Calculated properties

formula & space group & case & functional & remark & result \\
\hline
Ni$_2$Ag$_3$ & R-3m & fixed Pt$_2$Ag$_3$ cell & HSE & - & calculated E$_g$ 0.00 eV \\
Cs$_2$MoOBr$_5$ & I4mm & +3% (001) biaxial strain, out-of-plane dimension fixed & CHGNet 0.3.0 (machine-learned potential) & - & E(ε) − E(0) 2.569 meV atom⁻¹; direction-averaged in-plane stress σ$_{ip}$ (positive for tension) 0.335 GPa \\
ordered ZnSe$_{0.4}$Te$_{0.6}$ & I-4m2 & - & DD-PBE0+SOC & - & calculated E$_g$ 1.64 eV \\
KYSeTe & R3m & - & HSE & - & calculated E$_g$ 2.16 eV \\
Ir$_2$RhAg & Pmm2 & - & r²SCAN & - & average volume per atom 14.8 Å^3/atom \\
MgTiCu$_4$In$_2$ & P4/mmm & - & HSE & - & compression modulus 101 GPa \\
Pb$_2$HgZnTe$_4$ & Pmm2 & - & PET-OMAD-S (machine-learned potential) & doubtful: it relaxed to a cell whose proportions differ from the given one's by over 8%; without LO-TO splitting & ω$_{max}$(Γ) 169 cm-1 \\
ordered Mg$_{1.75}$Zn$_{0.25}$Ge & P-43m & - & PET-OMAD-S (machine-learned potential) & - & Debye characteristic temperature from elastic data 365.2 K \\
Mg2SnSiN4 & I-42m & - & r²SCAN & - & formation enthalpy -0.86 eV atom⁻¹ \\
SrMgCuSi$_2$ & I-4m2 & - & PET-OMat-S (machine-learned potential) & without LO-TO splitting & ω$_{max}$(Γ) 379 cm-1 \\
AgCuAl$_4$ & R-3m & - & PET-MAD-S 1.6 (machine-learned potential) & without LO-TO splitting & ω$_{max}$(Γ) 280 cm-1 \\
Ba$_3$In$_4$O$_9$ & R32 & - & GGA-PBEsol & - & polycrystalline shear modulus in the Voigt-Reuss-Hill approximation 42.94 GPa; Hill-averaged Young's modulus 114.6 GPa; second-order elastic constant C$_{11}$ 194.7 GPa; second-order elastic constant C$_{12}$ 91.27 GPa; second-order elastic constant C$_{13}$ 61.50 GPa; second-order elastic constant C$_{33}$ 221.7 GPa \\